{"formula": "interstitial F at the asymmetric 52.2° grain boundary (3 -4 0)/(2 -11 10) (Σ75) in fcc Cu", "case": "site ranked 2 of 62 from the most stable by a learned potential, 1.04 solute atoms per nm²", "xc": "r2SCAN meta-GGA", "remark": "the solute changed the boundary's structure", "minimum F-Cu distance [Å]": 2.06, "q_Bader(F solute) [e]": -0.77, "atomic volume of the F solute (Voronoi) [Å3]": 11.7}